Computed values

Task: estimate the HSE06 hybrid DFT result for a (100)-oriented PtAu3 surface (I4/mmm) (thickness t = 6.2 Å).
Answer: density of states within about 0.2 eV of the Fermi energy 0.255 states/eV per atom

Task: estimate the DFT (PBEsol) result for a (100)-oriented Ca2Pd3 surface (P4/mbm) (thickness t = 7.0 Å).
Answer: density of states within about 0.2 eV of the Fermi energy 0.406 states/eV per atom